Within PBEsol, TaNbRu₃Co₃ (space group P4̄m2, No. 115) is found to have a formation enthalpy of -0.19 eV/atom.
MgAg₂TeSe₄ (space group Imma, No. 74) (Imma-ordered, unlike-pair fraction 46%) was studied in r2SCAN, where its formation enthalpy equals -0.39 eV/atom.